| Compound | Space group | Theory | K0 [GPa] |
|---|---|---|---|
| CsKNa2Li12Si4O16 | I4/m | r²SCAN | 73 |
| orthorhombic AlZnON | Pca2_1, No. 29 | r²SCAN | 177 |